Q: What does RPBE give for a single Cu adatom on one layer of pseudomorphic Ta on Mo(110) (remark: not checked against measurements; the added element's arrangement is assumed)?
A: The hopping diffusion barrier E_hop along the lowest-barrier direction is 0.245 eV.

Q: What does r²SCAN+rVV10 give for isolated Ni_ad on pseudomorphic Ni_2ML/Cu(100) (remark: not checked against measurements; the added element's arrangement is assumed)?
A: The hopping diffusion barrier E_hop along the lowest-barrier direction is 0.814 eV and the Ea for exchange with a surface atom is 0.871 eV.

Q: What does RPBE give for a single Mo adatom on a pseudomorphic Mo monolayer on Ru(0001) (remark: not checked against measurements; the added element's arrangement is assumed)?
A: The hopping diffusion barrier E_hop along the lowest-barrier direction is 0.315 eV.

Q: What does r²SCAN+rVV10 give for a single Ti adatom on Ta(110) (remark: this method missed its lab check on barriers; functionals disagree on its spin)?
A: The hopping diffusion barrier E_hop along the lowest-barrier direction is 0.188 eV.

Q: What does RPBE give for a single Cu adatom on the W_0.75Bi_0.25 top layer of W(110) (remark: not checked against measurements; the adatom is metastable, as it's lower once it enters or rearranges the surface; the added element's arrangement is assumed)?
A: The hopping diffusion barrier E_hop along the lowest-barrier direction is 0.698 eV.

Task: estimate the RPBE result for a single Co adatom on Co(0001) under 3% of biaxial tension (remark: not checked against measurements).
Answer: hopping diffusion barrier E_hop along the lowest-barrier direction 0.138 eV

Task: estimate the DFT-PBEsol result for an individual molybdenum atom adsorbed on Si(111) whose outermost atoms are each terminated by one chlorine atom (remark: the same calculation in r2SCAN+rVV10 missed its lab check on barriers; it has partly or wholly broken a bond of the surface; assumes that the spin changes freely along the path).
Answer: hopping diffusion barrier E_hop along the lowest-barrier direction 1.345 eV